First-principles data

crystal & space group & method & result \\
\hline
Ta3W2Mo2 & P-1, triclinic & EAM (force field) & shear modulus (Hill average) 103.8 GPa; Young's modulus (Hill average) 272.7 GPa; Poisson's ratio (Hill average) 0.314; longitudinal speed of sound in a polycrystal 4.931 km/s; transverse speed of sound in a polycrystal 2.567 km/s; elastic Debye temperature 335.2 K \\
Ba4O3 & P-43m, cubic & N12 & shear modulus (Hill average) 10.37 GPa; Young's modulus (Hill average) 28.27 GPa; elastic constant C11 43.16 GPa; elastic constant C12 29.93 GPa; elastic constant C44 14.03 GPa; Poisson's ratio (Hill average) 0.363 \\